DFT results

WMoTe2Se2 (P3m1, no. 156); r2SCAN shifted to the HSE06 gap+SOC; refractive index at 589 nm (across c) 4.72; refractive index at 589 nm (along c) 3.70
C10H12S3 (C2/m, no. 12); r2SCAN+rVV10 shifted to the HSE06 gap; refractive index at 589 nm (at 53° from c) 1.68; refractive index at 589 nm (at 18° from a) 2.10; refractive index at 589 nm (along b) 3.12
Na4Ba3As4 (Immm, no. 71); r2SCAN+rVV10 shifted to the HSE06 gap; refractive index at 589 nm (along a) 3.33; refractive index at 589 nm (along b) 3.35; refractive index at 589 nm (along c) 3.22
Hf3Pt4Bi4 (I-42m, no. 121); r2SCAN shifted to the HSE06 gap+SOC; refractive index at 589 nm (across c) 4.79; refractive index at 589 nm (along c) 5.16
Cd5MnBr12 (C2/m, no. 12); r2SCAN+U+rVV10 shifted to the HSE06 gap; refractive index at 589 nm (perpendicular to the ab plane) 2.02; refractive index at 589 nm (along a) 2.05; refractive index at 589 nm (along b) 2.05
YCuMgSe3 (Cmcm); r2SCAN shifted to the HSE06 gap; refractive index at 589 nm (along a) 3.07; refractive index at 589 nm (along b) 3.14; refractive index at 589 nm (along c) 2.99
CdInVCl6 (C2, no. 5); r2SCAN+U+rVV10 shifted to the HSE06 gap; refractive index at 589 nm (at 38° from c) 1.16; refractive index at 589 nm (along b) 1.86; refractive index at 589 nm (at 37° from a) 1.92
TlAu(IO3)4 (C2, no. 5); r2SCAN shifted to the HSE06 gap; refractive index at 589 nm (along b) 2.05; refractive index at 589 nm (at 7° from a) 2.19; refractive index at 589 nm (nearly perpendicular to the ab plane) 2.28
BaSrPdO3 (C2/m, no. 12); r2SCAN shifted to the HSE06 gap; refractive index at 589 nm (along c) 2.11; refractive index at 589 nm (perpendicular to the bc plane) 2.37; refractive index at 589 nm (along b) 2.39
Sr4PCl5 (Immm, no. 71); r2SCAN+rVV10 shifted to the HSE06 gap; refractive index at 589 nm (along a) 2.04; refractive index at 589 nm (along b) 1.95; refractive index at 589 nm (along c) 1.98
Sr5Co2F16 (Ccce); r2SCAN+U shifted to the HSE06 gap; refractive index at 589 nm (along a) 1.51; refractive index at 589 nm (along b) 1.52; refractive index at 589 nm (along c) 1.53
Cd2Sn2SbP3 (C2, no. 5); r2SCAN+rVV10 shifted to the HSE06 gap; refractive index at 589 nm (at 44° from c) 4.16; refractive index at 589 nm (at 17° from a) 4.45; refractive index at 589 nm (along b) 4.47
C16H15ClN4O2 (P-1, no. 2); r2SCAN+rVV10 shifted to the HSE06 gap; refractive index at 589 nm (at 35° from a) 1.54; refractive index at 589 nm (at 44° from b) 1.94; refractive index at 589 nm (at 49° from b) 2.77
K3NpSi2O8 (C2/m, no. 12); r2SCAN shifted to the HSE06 gap; refractive index at 589 nm (at 5° from c) 1.74; refractive index at 589 nm (along b) 1.75; refractive index at 589 nm (nearly perpendicular to the bc plane) 1.81
YOF (Fddd, no. 70); r2SCAN shifted to the HSE06 gap; refractive index at 589 nm (along a) 1.71; refractive index at 589 nm (along b) 1.74; refractive index at 589 nm (along c) 1.75 [experimental value: YOF (orthorhombic): refractive index 1.76 (at 589 nm)]
C16H20N6O8Zn (P-1, no. 2); r2SCAN+rVV10 shifted to the HSE06 gap; refractive index at 589 nm (at 33° from a) 1.56; refractive index at 589 nm (at 48° from c) 2.02; refractive index at 589 nm (at 53° from c) 2.09
PuSeF (P21/m); r2SCAN shifted to the HSE06 gap; refractive index at 589 nm (perpendicular to the ab plane) 2.14; refractive index at 589 nm (along b) 2.35; refractive index at 589 nm (along a) 3.04
KCaCrO4 (P21/m); r2SCAN+U shifted to the HSE06 gap; refractive index at 589 nm (nearly perpendicular to the ab plane) 1.82; refractive index at 589 nm (along b) 1.82; refractive index at 589 nm (at 5° from a) 1.88
C12H14Br2SiZr (C2/c, no. 15); r2SCAN+rVV10 shifted to the HSE06 gap; refractive index at 589 nm (at 8° from c) 1.87; refractive index at 589 nm (along b) 1.89; refractive index at 589 nm (nearly perpendicular to the bc plane) 1.91
RbBiIn2Br6 (R3, no. 146); r2SCAN+rVV10 shifted to the HSE06 gap; refractive index at 589 nm (across c) 2.24; refractive index at 589 nm (along c) 2.22
CsGeClF2 (P21/m, no. 11); r2SCAN+rVV10 shifted to the HSE06 gap; refractive index at 589 nm (perpendicular to the ab plane) 1.63; refractive index at 589 nm (along b) 1.69; refractive index at 589 nm (along a) 1.91
2H-CrSe2; r2SCAN+rVV10 shifted to the HSE06 gap; refractive index at 589 nm (across c) 4.01; refractive index at 589 nm (along c) 3.94
KLiPtCl6 (P312, no. 149); r2SCAN+rVV10 shifted to the HSE06 gap; refractive index at 589 nm (across c) 1.96; refractive index at 589 nm (along c) 1.91
GaPaBr6 (C2/m, no. 12); r2SCAN+rVV10 shifted to the HSE06 gap; refractive index at 589 nm (along b) 2.06; refractive index at 589 nm (nearly perpendicular to the ab plane) 2.27; refractive index at 589 nm (at 6° from a) 2.31